Simulation summary

polar orthorhombic (Pca21) ZrO₂ with Sr on 6.25% of the cation sites and compensating vacancies on 3.12% of the O sites, (111) film at 0% biaxial strain, one quasi-random Zr30Sr2O62 cell, uniform polarization reversal with oxygen crossing the cation planes, through Pbcm / r²SCAN (remark: not checked against measurements) / transition-state energy for polarization switching, relative to the initial polar state 128.5 meV per formula unit / energy difference between the reversed and initial states at fixed dopant positions 0.1 meV per formula unit / Ps along c (ΔP/2) 63.5 μC/cm2
polar orthorhombic (Pca21) HfO₂ with Sr on 6.25% of the cation sites and compensating vacancies on 3.12% of the O sites, (001) film at -2% biaxial strain, one quasi-random Hf30Sr2O62 cell, lowest unconstrained path found for polarization reversal in 32 formula units / r2SCAN+rVV10 (remark: not checked against measurements; the path passes a structure below both polar states) / transition-state energy for polarization switching, relative to the initial polar state 13.0 meV per formula unit
wurtzite AlN with 8.33% Mg and 8.33% Hf on the cation sublattice, (0001) film at 0% biaxial strain, one quasi-random Al40Mg4Hf4N48 cell, lowest unconstrained path found for polarization reversal in 48 formula units / GGA-PBEsol (remark: not checked against measurements) / transition-state energy for polarization switching, relative to the initial polar state 78.8 meV per formula unit
wurtzite AlN with Zr on 6.25% of the cation sites and compensating vacancies on 2.08% of the cation sites, (0001) film at -2% biaxial strain, one quasi-random Al44Zr3N48 cell, uniform polarization reversal through the layered hexagonal structure / GGA-PBEsol (remark: not checked against measurements) / transition-state energy for polarization switching, relative to the initial polar state 433.9 meV per formula unit / energy difference between the reversed and initial states at fixed dopant positions 0.2 meV per formula unit / Ps along c (ΔP/2) 135.6 μC/cm2
silicon-doped wurtzite Zn₀.₆₇Mg₀.₃₃O (2.08% of the cation sites) with 2.08% compensating cation vacancies, stress-free, one quasi-random Zn30Mg16SiO48 cell, lowest unconstrained path found for polarization reversal in 48 formula units / r2SCAN+rVV10 (remark: not checked against measurements) / transition-state energy for polarization switching, relative to the initial polar state 36.8 meV per formula unit
wurtzite AlN with 8.33% Zn and 8.33% Ti on the cation sublattice, (0001) film at -2% biaxial strain, one quasi-random Al40Zn4Ti4N48 cell, lowest unconstrained path found for polarization reversal in 48 formula units / r²SCAN (remark: not checked against measurements) / transition-state energy for polarization switching, relative to the initial polar state 84.9 meV per formula unit
wurtzite ZnO with S on 2.08% of the anion sites, stress-free, Zn48O47S cell, uniform polarization reversal through the layered hexagonal structure / DFT-LDA (remark: not checked against measurements) / transition-state energy for polarization switching, relative to the initial polar state 131.6 meV per formula unit / energy difference between the reversed and initial states at fixed dopant positions 0.0 meV per formula unit / Ps along c (ΔP/2) 87.7 μC/cm2
wurtzite AlN with 16.7% Ca and 16.7% Si on the cation sublattice, (0001) film at -2% biaxial strain, one quasi-random Al32Ca8Si8N48 cell, lowest unconstrained path found for polarization reversal in 48 formula units / GGA-PBEsol (remark: not checked against measurements) / transition-state energy for polarization switching, relative to the initial polar state 66.5 meV per formula unit